orthorhombic AlHf3N (space group Cmcm)
functional: HSE
formation energy per atom: -1.01 eV per atom

(001)-oriented orthorhombic Hf2Zn3 surface (space group Cmcm), t_film = 8.4 Å
functional: r2SCAN+SOC
mean density of states in a window of roughly ±0.2 eV centred on EF: 0.992 states/eV per atom